Simulation summary

## CCl<sub>3</sub>F<sub>3</sub>Si (C2/m), pressurized to 3 GPa
rVV10 results
m<sub>e</sub>*: 1.83 m_0

## Mg<sub>2</sub>Cd<sub>3</sub>S<sub>3</sub>Se<sub>2</sub> (Imm2), under uniaxial strain of +1% in the [001] direction, other dimensions fixed
DFT-PBEsol results
m<sub>e</sub>*: 0.15 m_0

## C<sub>8</sub>H<sub>4</sub>Cr<sub>2</sub>O<sub>8</sub>P<sub>2</sub> (Cmce)
mBEEF results
m<sub>e</sub>*: 9.02 m_0

## C<sub>8</sub>H<sub>7</sub>BrO<sub>2</sub> (P-1), pressurized to 2 GPa
HSE06+D3(BJ) results
m<sub>e</sub>*: 5.41 m_0

## Na<sub>2</sub>ScH<sub>5</sub> (P4/mmm)
SCAN results
m<sub>e</sub>*: 0.90 m_0

## C<sub>28</sub>H<sub>14</sub>O<sub>6</sub> (P2<sub>1</sub>/c)
HSE06+D3(BJ) results
m<sub>e</sub>*: 2.52 m_0

## Mg<sub>2</sub>SnSi<sub>2</sub>O<sub>8</sub> (C2/m), cell parameters taken from Mg<sub>2</sub>SnGe<sub>2</sub>O<sub>8</sub>
DFT-PBEsol results
m<sub>e</sub>*: 0.35 m_0

## H<sub>8</sub>N<sub>2</sub>ClF (F-43m), pressurized to 5 GPa
hybrid DFT (HSE06) results
m<sub>e</sub>*: 0.44 m_0

## PbCdF<sub>4</sub> (P4/mmm), pressurized to 5 GPa
mBEEF results
m<sub>e</sub>*: 0.50 m_0

## NiGaF5 (Immm)
PBEsol+U results
m<sub>e</sub>*: 1.21 m_0

## AgCN (silver cyanide) (P6mm)
MGGAC results
m<sub>e</sub>*: 0.45 m_0

## Na2SnMoN4 (I-4)
hybrid DFT (HSE06) results
m<sub>e</sub>*: 0.51 m_0

## Ti<sub>2</sub>SiGeO<sub>8</sub> (I-4m2)
DFT (r2SCAN) results
m<sub>e</sub>*: 3.59 m_0

## Zr<sub>4</sub>Rh<sub>4</sub>SbAs<sub>3</sub> (P-43m)
hybrid DFT (HSE06) results
m<sub>e</sub>*: 0.33 m_0

## CCl<sub>2</sub>F<sub>3</sub>I (Cmce)
DFT (LDA) results
remark: doubtful
m<sub>e</sub>*: 3.17 m_0

## C<sub>2</sub>Cl<sub>4</sub>N<sub>3</sub>P (Cmcm), under uniaxial strain of -3% in the [001] direction, other dimensions fixed
rVV10 results
remark: doubtful
m<sub>e</sub>*: 2.91 m_0

## ScAl3N4 (R3m)
DFT-PBEsol results
m<sub>e</sub>*: 1.06 m_0

## Rb<sub>2</sub>NiBrCl<sub>2</sub>I (Amm2)
DFT (r2SCAN) results
remark: doubtful
m<sub>e</sub>*: 1.05 m_0

## CS<sub>2</sub> (carbon disulphide) (P4<sub>2</sub>/mnm)
rVV10 results
m<sub>e</sub>*: 1.03 m_0

## In4GaScSb6 (Pmm2)
rSCAN results
m<sub>e</sub>*: 0.07 m_0

## brannerite-type ZnV2O6 (C2/m), -2% uniaxial strain along [001]
vdW-DF-cx results
remark: doubtful
m<sub>e</sub>*: 1.56 m_0

## urea phase IV (CH<sub>4</sub>N<sub>2</sub>O), pressurized to 2 GPa
r2SCAN+D3(BJ) results
m<sub>e</sub>*: 1.62 m_0

## Sr<sub>2</sub>Sc<sub>2</sub>O<sub>5</sub> (P4/mmm)
hybrid DFT (HSE06) results
m<sub>e</sub>*: 0.75 m_0

## CIN (R3m)
HSE06+D3 results
m<sub>e</sub>*: 0.89 m_0

## SeO<sub>2</sub> (selenium(IV) oxide) (Fdd2)
DFT (r2SCAN) results
m<sub>e</sub>*: 0.61 m_0

## Cu<sub>2</sub>ZnCdGa<sub>2</sub>S<sub>6</sub> (P1), -2.4% (001) biaxial strain
BEEF-vdW results
m<sub>e</sub>*: 0.15 m_0

## SrPbBi<sub>4</sub>O<sub>8</sub> (Cm)
TASK results
m<sub>e</sub>*: 0.52 m_0

## Cd2Mg5S4Se3 (R3m)
optPBE-vdW results
m<sub>e</sub>*: 0.20 m_0

## CsRbPdGe<sub>2</sub> (P-6m2)
HISS+SOC results
m<sub>e</sub>*: 0.37 m_0

## CuNCO (P2<sub>1</sub>/m), -0.75% (001) biaxial strain
DFT (LDA) results
remark: doubtful
m<sub>e</sub>*: 1.35 m_0

## tetragonal lanthanum vanadate, under uniaxial strain of +1% in the [100] direction
DFT (r2SCAN) results
m<sub>e</sub>*: 1.24 m_0

## SrMg<sub>3</sub>Ge<sub>8</sub>O<sub>20</sub> (Pm)
DFT (r2SCAN) results
m<sub>e</sub>*: 0.32 m_0